Calculated properties

Formula  Space group  Case  Method  Remark  Result
layered hexagonal (held flat) AlN with Ca on 12.5% of the cation sites and Si on 12.5% of the cation sites  -  stress-free, one quasi-random Al36Ca6Si6N48 cell  r2SCAN+rVV10  not checked against measurements  E − Ewz 273.6 meV per formula unit
gaseous SiMe2(OtBu)  -  name: (tert-butoxo)dimethylsilicon  ωB97M-V//ωB97X-D3(BJ)  -  Si 3p AO contribution to the excess-electron MO (optimized anion) 51 %; Si 3s AO contribution to the excess-electron MO (optimized anion) 20 %; C 2p AO contribution to the excess-electron MO (optimized anion) 8 %; H 1s AO contribution to the excess-electron MO (optimized anion) 7 %; O 2p AO contribution to the excess-electron MO (optimized anion) 7 %; portion of the geometry-optimised anion's extra-electron orbital falling outside the shells occupied in the free atoms 5 %
the reaction Ti(N(CH3)2)3(Cp)* + H* → Ti(N(CH3)2)3* + CpH* on Si-terminated C54-TiSi2(111)  -  -  optB88-vdW//rev-vdW-DF2  the same calculation in rev-vdW-DF2 missed its lab check; the saddle is only one stage's, and another may be higher; DFT didn't follow the whole path  energy barrier measured from the isolated adsorbed reactants 1.95 eV
hexagonal ZnO (P63mc) with Sn substituting for 2.78% of the Zn atoms (1.2×10²¹ cm⁻³)  -  periodic array of neutral dopants, at the undoped r2SCAN lattice, no spin-orbit coupling  TASK on r2SCAN geometries  not checked against measurements  theoretical mean energy of the in-gap dopant band (VBM = 0) 1.89 eV; theoretical bottom of the impurity band in the band gap, measured from the valence band maximum 1.39 eV; theoretical in-gap impurity band maximum above the valence band edge 2.01 eV; occupancy of the in-gap impurity band 100 %; projection of the in-gap impurity band onto the Sn atom 24 %; degree of localisation of the in-gap impurity band on the atoms neighbouring Sn 47 %
aqueous species WO3F(OH)²⁻  -  distorted trigonal bipyramidal, singlet  ωB97M-V/SMD//B3LYP-D4 with no outer waters  -  IAO-derived charge on the tungsten atom 2.05 e; IAO-derived charge of ligand F -0.73 e; average oxo ligand charge (IAO) -0.92 e; partial charge on the hydroxide ligand from intrinsic atomic orbital analysis -0.55 e; IAO charge on the most positive H 0.384 e
a shorted capacitor of wurtzite Al0.67Sc0.33N (0001) between Al(111) electrodes  -  8 cation planes thick, ordered alloy with zigzag chains of the rarer cation, fcc Al strained to fit the film, abrupt single-domain model, with 1/3 H added for each outermost cation at its top interface, polarized toward the top interface  r2SCAN+rVV10  not checked against measurements  average out-of-plane polar cation–anion displacement in the bulk 0.50 Å
beta-Ga2O3  -  Cu atom occupying a Ga lattice site, octahedral Ga site, neutral, 2 unpaired electrons, 1e20 defects/cm³, averaged over directions  PBEsol (partly with r2SCAN force constants) + T-matrix and Boltzmann transport  the same calculation in r2SCAN missed its lab check; leaves out scattering by the defect's spin or reorientation; probably a little high, from the phonon mesh  loss of lattice thermal conductivity (LTC) at 300 K 2.7 %; defect-induced thermal resistivity at 300 K 1.7 m K/kW
the fifth transition state in the aqueous cleavage of the Si-N bond of SiF3-N(SiH3)2 (a cluster model of silicon nitride) by H2SO4  -  3 further explicit waters, etchant at 1 mol/L, its parts already together, associative path; at this point: Si-N breaks  ωB97M-V/SMD//B3LYP-D4  -  Si–N(leaving group) Wiberg bond index 0.08; central Si atomic charge (IAO) 2.00 e; partial charge on the leaving nitrogen from intrinsic atomic orbital analysis -1.16 e
SiF(ads) on tetragonal WSi2(112), Si termination  -  1.24 nm² cell  r2SCAN+rVV10//rev-vdW-DF2  not checked against measurements; lies above a mixture of thinner and denser layers in rev-vdW-DF2; may be far too high, as forms that rebuild the surface were set aside  E_f/adsorbate (mean) at 6.4 per nm², gas references HF, SiH4 and H2 -1.43 eV
reaction NbBr5(g) + 9/2 SiH3CH3(g) → NbSi2(s) + 5/2 SiBr2(g) + 27/4 H2(g) + 9/2 CH3(g)  -  -  rev-vdW-DF2  this method missed its lab check, putting depositions too far uphill  reaction energy (electronic) 11.04 eV; reaction free energy at 200 °C with each gas at 1 bar 5.07 eV; reaction free energy at 300 °C with each gas at 1 bar 4.00 eV; reaction free energy at 400 °C with each gas at 1 bar 2.92 eV
β-N4Si3  -  Re atom occupying a Si lattice site, net spin 1 μB at charge -4 and 2 μB at charge -5, in a metastable form at charge -5  DFT-r2SCAN  one charge is never the lowest (negative U); an unsure charge correction; one charge would lose its carrier to a band  mass-weighted lattice relaxation ΔQ between the -4 and -5 charge states 4.09 amu^½ Å; maximum atomic displacement between charge states -4 and -5 0.53 Å
Pd2Si  P-62m  free-standing 0.58 nm diameter [2-1-10] nanowire, 12 atoms per repeat, as Pd8Si4, 300 K, current along the wire  PBEsol on rescaled r2SCAN geometries  not checked against measurements; partly reconstructed from the ideal cut  ballistic conductance at E − EF = -0.2 eV 0.734 G₀; ballistic conductance at E − EF = -0.1 eV 1.64 G₀; ballistic conductance at E − EF = +0.1 eV 1.64 G₀; ballistic conductance at E − EF = +0.2 eV 1.06 G₀
*SiClN(C(CH3)(NCH3))(CH3) → *Me-amd + *SiCl on CoSi(100) (Co/Si-term.)  -  Me-amd: N,N'-dimethylacetamidinate  rev-vdW-DF2  not checked against measurements  energy change of the surface reaction, each species adsorbed on its own -0.33 eV
reaction WO2(NH2)(g) → WO(NH2)(g) + O(g)  -  -  r2SCAN-D4//ωB97X-D3(BJ)  not checked against measurements  bond dissociation energy D_0 7.69 eV
clean Rh(111)  -  surface Rh atom (bonded to 9 Rh, and to Cl of the adsorbate; level with the adsorbate-free surface's top heavy atom; one of 2 alike) beside reacted AlCl3 (split into AlCl2 (on Rh) and Cl (on Rh)), coverage 1.01 per nm²  r2SCAN ΔSCF on r2SCAN+rVV10 geometries  its lab check passed, but had no case like this; other products may be lower  Fermi-referenced Rh 3d5/2 XPS binding energy calibrated to a single measured peak 306.89 eV; XPS chemical shift of Rh 3d5/2 from the substrate component -0.33 eV; initial-state part of BE(Rh 3d5/2) − BE(substrate Rh 3d5/2) -0.38 eV; Rh 3d5/2 XPS shift due to final-state effects, measured from the substrate's own peak 0.05 eV
the gas-phase dissociation Co(O)H⁻ → CoO + H⁻  -  -  ωB97M-V//ωB97X-D3(BJ)  not checked against measurements; the double hybrid and the other functionals disagree  energy of dissociation at 0 K 4.06 eV